Simulation summary

With PBEsol, we obtain for orthorhombic tungsten indium gallium oxide (W2InGaO8) in Imm2 (under 6 GPa) a lowest Γ-point phonon frequency excluding acoustic modes (imaginary reported as negative) of 81.83 cm⁻¹.

Calculations on arsenopyrite-type FeAsTe (-3% strain along [010], no Poisson relaxation) with LDA yield a calculated energy band gap of 0.70 eV.

With HSE06, we obtain for tetragonal lanthanum cobalt aluminum silicide (La2Co2AlSi) in P4mm a lowest Γ-point phonon frequency excluding acoustic modes (imaginary reported as negative) of 97.96 cm⁻¹.

Calculations on tetragonal sodium gallate in I-42d (biaxial ε∥ = -2%, (100) plane) with RS-DDH yield a calculated minimum direct band gap of 6.017 eV.

Calculations on HfSe2 in Pbca with HSE06 yield a calculated energy band gap of 1.57 eV. Experimentally, HfSe2 (1T) has a band gap of 1.1 eV (indirect).

With PBEsol, we obtain for trigonal In2GaPSb2 in P3m1 a Voigt–Reuss–Hill shear modulus of 25.52 GPa, a Young's modulus (Voigt–Reuss–Hill average) of 65.68 GPa, a second-order elastic constant C11 of 88.76 GPa, a second-order elastic constant C12 of 35.03 GPa, a second-order elastic constant C13 of 28.84 GPa and a second-order elastic constant C33 of 99.80 GPa.

With PBEsol, we obtain for Cs2Li2SeTe in P4mm a second-order elastic constant C13 of 12.93 GPa, a second-order elastic constant C33 of 28.43 GPa, a second-order elastic constant C44 of 8.49 GPa, a ν (Hill average) of 0.253, a vL (polycrystal) of 2.792 km s⁻¹ and a transverse elastic wave velocity in the polycrystal of 1.606 km s⁻¹.

With rVV10, we obtain for ZrTi2S2Se4 in C2 a lowest Γ-point phonon frequency excluding acoustic modes (imaginary reported as negative) of 72.76 cm⁻¹.

With PET-OMat-S (machine-learned potential), we obtain for MgSc3Co2 in P4/mmm a lowest Γ-point phonon frequency excluding acoustic modes (imaginary reported as negative) of 89.54 cm⁻¹.

With LDA, we obtain for cubic Ge3P4 in P-43m a cell volume per atom of 19.1 Å³/atom.

Calculations on Li3CeBi2 in P-3m1 (+0.75% biaxial strain in the (10-10) plane) with LDA yield a max. atomic spin moment ms of 0.920 μ_B.

Calculations on orthorhombic La4Zn4As3P in Imm2 with PET-OMat-S (machine-learned potential) yield a transverse elastic wave velocity in the polycrystal of 2.497 km s⁻¹ and a Debye temperature from elastic constants of 292.8 K.